First-principles data

CaPd2Al3 [P6/mmm] by r²SCAN -> absorption of a small sphere in water (400 to 700 nm) 29 μm²/μm³, absorption of a small sphere in water (700 to 1350 nm) 3.7 μm²/μm³